compound  space group  system  functional  remark  result
orthorhombic ZrSi  Cmcm  V_Zr–V_Si complex  DFT (PBEsol)  the same calculation in r2SCAN missed its lab check on diffusion in compounds; a lower path may exist  migration barrier (along b) 2.90 eV; activation energy of diffusion, formation plus migration (along b, stoichiometric crystal at 300 °C) 7.17 eV
cubic Cu  Fm$\bar{3}$m  Fe substitutional (FeCu)  DFT (r2SCAN)  -  Bader charge of Fe 0.47 e; magnetic moment of Fe 2.92 μB; relaxation volume 1.4 Å³; shortest Fe-Cu distance 2.54 Å
amorphous InGaZnO_x (In/Ga/Zn molar ratio 1/1/2)  -  O atom (bonded to 1 Ga and 3 Zn at 1.87 to 2.38 Å), pristine, quenched model 5  HSE06 on r2SCAN geometries  such values missed their lab check; a learned potential made the glass  quadrupole coupling C_Q of ¹⁷O 3.74 MHz
wurtzite GaN  -  Ga on the N site (GaN), charge -1, spin 1/2, about Cs symmetry, nucleus: Ga with 3 N at 1.94 to 1.99 Å and 1 Ga at 2.22 Å, 2.22 Å from the atom with the most spin, mean of 2 alike  r2SCAN on HSE06 geometries  the isotropic part lacks core polarization; in a test radical the isotropic part was over 25% off the all-electron value  isotropic ⁶⁹Ga hyperfine coupling a 203 MHz; axial ⁶⁹Ga hyperfine coupling b (A∥ = a + 2b) 23.6 MHz